First-principles data

A neutral Nb antisite on the Co site (site 6 of 6) in monoclinic Nb3MoCo8 (Cm) (36-atom cell, from the pure elements) was studied in DFT (LDA) (remark: doubtful: it includes the strain energy of another functional's geometry), where its formation energy equals 0.2 eV.